Calculated properties

ZnGa2SiO6 in P-6m2; PBEsol+D3(BJ) (remark: doubtful: it includes the strain energy of another functional's geometry); E_form: -1.85 eV per atom
AgSmLa2 in I4/mmm; MACE-MPA-0 (machine-learned potential) (remark: not the ground state); E_form: -0.13 eV per atom
Li4HfS4 in I-42m; HSE; E_form: -1.47 eV per atom
InCoSrF7 in C2/c; PBE+U; E_form: -3.07 eV per atom
Hf2GaN in P63/mmc; r²SCAN; E_form: -1.22 eV per atom
Ni3PtFe2 in R-3m; MACE-MPA-0 (machine-learned potential); E_form: -0.08 eV per atom
Ga4AlPAs4 in R3m; GGA-PBEsol; E_form: -0.35 eV per atom
CuNaRbP in P21/m; HSE; E_form: -0.37 eV per atom